Simulation summary

With r²SCAN, we obtain for the monoclinic ZnZr6N3(1 0 0) surface in P21/m, no. 11 a vacuum work function of 3.76 eV.
With r²SCAN, we obtain for the (10-10) surface of Au2ZnGa2 in P63/mmc a vacuum work function of 4.16 eV.